r2SCAN+rVV10//rev-vdW-DF2 gives the surface reaction CCHCH$_2$CHCCCH$_2$CO_ads → CH$_2$CCCHCH$_2$CHC_ads + CO_ads over Ir(111) (remark: not checked against measurements) a reaction energy E$_{rxn}$, non-interacting separate adsorbates of -0.64 eV. r²SCAN predicts that Te migration by the vacancy mechanism in diamond-cubic Ge [Fd-3m] (path: the lowest for long-range travel, on Ge's site, paired with a vacancy of Ge, charge -2) (remark: this method missed its lab check) has a ΔV$_m$ (> 0 if the migration barrier rises under compression) of -0.3 Å3, a lowest slope of migration energy vs. tensile biaxial strain in the (001) plane among hop orientations of -4 meV/%, a dE_m/dε for in-plane biaxial strain, (001) plane (ε > 0 in tension, max. over orientations) of 11 meV/%, a (∂E$_m$/∂ε)_min over orientations, uniaxial stress along [110], tension positive of -29 meV/% and a largest (most positive) strain coefficient of the migration energy among orientations, under uniaxial tension along [110] of 27 meV/%. r2SCAN on r2SCAN+rVV10 geometries gives an N atom (bonded to 2 C and Al) of intact adsorbed Al(NMe2)3 on clean NiAl(110) (adsorbate coverage of 1.08 per nm²) a Bader atomic charge q(N) in the electronic ground state of -1.49 e. G₀W₀@r2SCAN + r2SCAN relaxation energies gives O on C's site in 4H-SiC [P63mc] (on the 2b site with 4 Si neighbours at a mean 1.88 Å) (remark: the host's gap may be too narrow; not converged with the cell's size; not checked against measurements) a (+2/+1) charge transition level above the VBM of 2.27 eV and a (+1/0) charge transition level above the VBM of 2.68 eV. HISS + transition-state theory with a kT/h prefactor predicts that a regular Al-O bond near the interface of Al2O3 on Al0.25Ga0.75N(0001) (1.6 Å into the amorphous Al2O3 from interface 1, the Ga face, (0001), of Al0.25Ga0.75N against Al2O3, total charge 0, reaction: among the atoms of Al-O + H2O, a step that breaks Ga-O, O-Al, O-Al, Al-O and O-H and forms Ga-O, Al-O, O-H, O-Al, Al-O, Al-O and Al-O) (remark: one path at one site in one model; a more direct path may be much lower; not checked against measurements) has a log10 of the ZPE-corrected forward rate constant in s⁻¹ at 125 °C of 5.4, a log10 of the ZPE-corrected forward rate constant in s⁻¹ at 400 °C of 8.7, a base-10 logarithm of the reverse rate constant (s⁻¹) including zero-point energy at 125 °C of -2.4 and a base-10 logarithm of the reverse rate constant (s⁻¹) including zero-point energy at 400 °C of 4.1. LAK on r2SCAN geometries gives an O atom (bonded to 2 Ga; to 1 In and 2 Ga without the defect; 1.52 Å from the defect) at interstitial H (charge -1; as a hydroxyl; nearest metals Ga at 2.5 Å, Ga at 2.5 Å, Ga at 2.7 Å, Ga at 3.0 Å and Ga at 3.1 Å) in amorphous InGaO_x (In/Ga = 1/5) (remark: such values missed their lab check; a learned potential made the glass; metals trap two of the electrons, and in HSE06 such forms are almost never as stable as charge +1; includes a lasting rearrangement of the glass) a ¹⁷O quadrupole coupling constant (C_Q) of 3.90 MHz. r2SCAN on r2SCAN+rVV10 geometries predicts that a C atom (in C2H3; bonded to 2 H and C, and to Ru of the surface) of reacted C2H2 (turned into C2H3 (with H from the slab, on Ru)) on Ru(0001), with a full layer of H in fcc hollows (coverage 0.99 per nm²) (remark: other products may be lower) has a Bader atomic charge q(C) in the electronic ground state of -0.12 e, a final-state Bader charge of C, including the core-hole charge of -1.19 e and an extra electrons in the adsorbate's Bader volumes with the core hole relative to the ground state (overestimate of charge transfer) of 0.83. ωB97M-V//ωB97X-D3(BJ) gives the gas-phase dissociative electron attachment e⁻ + CoMe(CO)2 → Co(CO)2⁻ + CH3 (remark: not checked against measurements; a ground state's spin is unsure; spin-contaminated) a thermodynamic threshold energy at 0 K of 1.27 eV. LDA gives tetragonal (P42/nmc) ZrO$_2$:Ca with Ca at a cation-site fraction of 3.12% and compensating V_O at an O-site fraction of 1.56% (epitaxially strained to the (001) plane of the polar phase at +1% biaxial strain, in its own lowest-energy orientation, single Zr$_{31}$CaO$_{63}$ SQS) (remark: not checked against measurements) an average high-frequency dielectric constant ε$_∞$ of 5.45. RPBE//rev-vdW-DF2 gives CCHCHCCHO* dissociation to CCHCHCCO* + H* at the (211) surface of rhodium (remark: not checked against measurements) a reaction energy E$_{rxn}$, non-interacting separate adsorbates of -0.14 eV. r2SCAN on HSE06 geometries gives Au at the Ga position in IGZO [#10] (Ga and Zn ordered in rows, charge +1, spin 1/2, about Cs symmetry, nucleus: O with 1 Au at 1.98 Å and 3 In at 2.22 to 2.39 Å, 3.1 Å from the atom with the most spin) a ¹⁷O quadrupolar coupling constant C$_Q$ of -7.80 MHz and an integrated spin magnetization in the atom's Voronoi volume of 0.015 electrons. binary-encounter-Bethe (BEB) theory on Hartree-Fock orbitals with an ωB97M-V threshold predicts that gaseous Ir(NH2) (name: amidoiridium) (remark: not checked against measurements; its ionization threshold is unsure; Hartree-Fock's electronic state may differ from DFT's) has an electron-impact total ionization cross section (TICS) at 10 eV of 0.325 Å², an electron-impact total ionization cross section (TICS) at 12 eV of 1.11 Å², an electron-impact total ionization cross section (TICS) at 15 eV of 2.45 Å², an electron-impact total ionization cross section (TICS) at 20 eV of 4.46 Å², an electron-impact total ionization cross section (TICS) at 30 eV of 7.01 Å² and an electron-impact total ionization cross section (TICS) at 50 eV of 8.89 Å². ωB97M-V//ωB97X-D3(BJ) gives the gas-phase dissociation SeMe⁻ → Se⁻ + CH3 (remark: not checked against measurements) a dissociation energy at 0 K of 2.37 eV. TASK gives vacant O site near the junction of SiO$_2$ with the (111) surface of Si (distance to interface 2 = 3.8 Å, in a-SiO$_2$, Si coordination number 2) (remark: one site in one model; one charge is only metastable; the same calculation in HSE06 missed its lab check) a (+2/+1) charge transition level above the Si VBM of -0.43 eV, a (+2/0) charge transition level above the Si VBM of -1.22 eV and a (+1/0) charge transition level above the Si VBM of -2.00 eV. r2SCAN-D4//ωB97X-D3(BJ) gives gaseous Co(O2CH)⁻ (quartet, rearranged, anion of: (formato)cobalt) (remark: the doublet is spin-contaminated, so the true gap may differ much) a change in electronic energy from quartet to doublet of 0.56 eV. transition-state theory on r2SCAN+rVV10 gives one Cl2 molecule on free-standing monolayer h-BN with a ten-atom hole (two fused rings) whose 8 rim atoms each carry one H (the relaxed defect's two sides differ, and one is called the upper) (remark: not checked against measurements; the molecule can also react with the sheet; rough, by a factor of ten or more; no tunnelling) a log10 of the permeation rate per pore in s⁻¹ from the gas at 1 bar and 25 °C of 2.0, a log10 of the frequency factor in s⁻¹ for passage through a single pore from the gas at 1 bar, 25 °C of 4.5, a log10 of the permeation rate per pore in s⁻¹ from the gas at 1 bar and 400 °C of 3.9 and a log10 of the frequency factor in s⁻¹ for passage through a single pore from the gas at 1 bar, 400 °C of 5.0.